Computed values

Compound & Case & Method & Remark & Shortest bond from adsorbate Cl to surface Zn [Å] & Largest change in Si-Cl bond length on adsorption [Å] & Largest change in Si-C bond length on adsorption [Å] \\
\hline
SiMe3Cl adsorbed on fluorinated wurtzite ZnO(0001), with 5.6 bridging F per nm² & coverage 0.92 per nm², intact & r2SCAN+rVV10 & the slab has an unscreened polarization field; at best metastable, as a reacted form is lower in r2SCAN+rVV10; a bond of the surface opens & 2.49 & 0.077 & -0.013 \\